YNiAg (Cmcm); GGA-PBEsol; longitudinal wave velocity of the polycrystalline aggregate: 4.327 km/s; polycrystalline transverse sound velocity: 2.051 km/s; θD from the mean sound velocity: 261.4 K
L12 AgCu₃ (Pm-3m, no. 221); HSE; longitudinal wave velocity of the polycrystalline aggregate: 4.287 km/s; polycrystalline transverse sound velocity: 2.124 km/s; θD from the mean sound velocity: 298.1 K
Hf1 N1 Zr2 (C2, no. 5); GGA-PBEsol; longitudinal wave velocity of the polycrystalline aggregate: 5.220 km/s; polycrystalline transverse sound velocity: 2.803 km/s; θD from the mean sound velocity: 358.9 K
Ge3 Sn1 V4 Zr4 (I4mm, no. 107); r²SCAN; longitudinal wave velocity of the polycrystalline aggregate: 5.827 km/s; polycrystalline transverse sound velocity: 3.132 km/s; θD from the mean sound velocity: 400.7 K
As4 Hf1 Ir4 Zr3 (P-43m, no. 215); AM05; longitudinal wave velocity of the polycrystalline aggregate: 4.844 km/s; polycrystalline transverse sound velocity: 2.439 km/s; θD from the mean sound velocity: 306.9 K
La1 Sb2 Se2 Y3 (Pm, no. 6); GGA-PBEsol; longitudinal wave velocity of the polycrystalline aggregate: 4.479 km/s; polycrystalline transverse sound velocity: 2.530 km/s; θD from the mean sound velocity: 279.4 K
Hf4 O1 (Pm-3m, no. 221); MACE-MPA-0 (machine-learned potential); longitudinal wave velocity of the polycrystalline aggregate: 3.985 km/s; polycrystalline transverse sound velocity: 2.009 km/s; θD from the mean sound velocity: 256.1 K
Eu4 S1 Se2 Te1 (Cmmm, no. 65); r²SCAN; longitudinal wave velocity of the polycrystalline aggregate: 3.673 km/s; polycrystalline transverse sound velocity: 2.235 km/s; θD from the mean sound velocity: 238.3 K
Bi1 Cs1 Na2 (Fm-3m, no. 225); AM05; longitudinal wave velocity of the polycrystalline aggregate: 2.347 km/s; polycrystalline transverse sound velocity: 1.300 km/s; θD from the mean sound velocity: 132.5 K
Cr1 Cu5 (Cmmm, no. 65); GGA-PBEsol (remark: not the ground state); longitudinal wave velocity of the polycrystalline aggregate: 5.148 km/s; polycrystalline transverse sound velocity: 2.560 km/s; θD from the mean sound velocity: 375.6 K
Mg2SiSe4 (Fd-3m); GGA-PBEsol; longitudinal wave velocity of the polycrystalline aggregate: 4.929 km/s; polycrystalline transverse sound velocity: 2.616 km/s; θD from the mean sound velocity: 310.8 K
Al4 P3 Sb2 Sc1 (P1, no. 1); r²SCAN; longitudinal wave velocity of the polycrystalline aggregate: 5.656 km/s; polycrystalline transverse sound velocity: 2.903 km/s; θD from the mean sound velocity: 332.4 K